With r²SCAN+U, we obtain for Ba2Fe(HP2O7)(P2O7) in P1 an electron effective mass along a of 33 m_e.
With r²SCAN+rVV10, we obtain for TlI3 in Pnma a c-axis electron effective mass of 0.85 m_e, an electron effective mass along a of 0.88 m_e and a conduction-band effective mass along b of 2.1 m_e.
Calculations on CaP in P-62m with DFT (r2SCAN) yield an effective mass of electrons in the (001) plane of 2.7 m_e and a c-axis electron effective mass of 0.12 m_e.
With r²SCAN+U+rVV10, we obtain for CoZrBr6 in C2/c a conduction-band effective mass along b of 3.8 m_e and an electron effective mass along a of 11 m_e.